| formula | symmetry | case | method | N(E) within ~0.4 eV of EF [states/eV per atom] |
|---|---|---|---|---|
| C40 TiSi2 | P6222 | - | HISS | 0.296 |
| Sc4Zn3Si | R-3m | neutral scandium antisite on the zinc site (next to 8 Sc, 3 Si and 3 Zn), cell size N_atoms = 32 | HSE06 | 0.604 |
| Pt2Ni12Ge7 | P-6 | indium at the germanium position (site 1 of 3), 1 out of 14 | r2SCAN | 0.486 |
| LaYGaAl | F-43m | neutral yttrium vacancy, cell size N_atoms = 32 | PBEsol | 0.589 |
| NbVW2 | F-43m | iron at the tungsten position (next to 4 V and 4 W), doped with 6.25% iron | r2SCAN | 0.780 |
| VW3Cr2B4 | C2 | - | HSE12s | 0.306 |
| NbW7 | P4/mmm | Ti substituting for W (site 4 of 4), 1 in 28 | HSE12s | 0.324 |
| Ir2RhGa4 | I4/mmm | silver at the rhodium position, 1 out of 4 | HISS | 0.299 |